First-principles data

With r²SCAN, we obtain for the calcium palladium silicide Ca5Pd2Si (I4/mcm) a maximum on-site magnetic moment of 0.06 Bohr magnetons, a saturation magnetization of 0.03 T and an absolute DOS spin polarization at E_F of 19 %.

Calculations on the cesium nickel arsenide CsNiAs (Pnma) with r²SCAN (remark: the magnetic order is undecided) yield a maximum on-site magnetic moment of 0.41 Bohr magnetons, a saturation magnetization of 0.00 T, an absolute DOS spin polarization at E_F of 0.0 % and a min(E_non-FM) − E_FM of -1 meV per magnetic atom.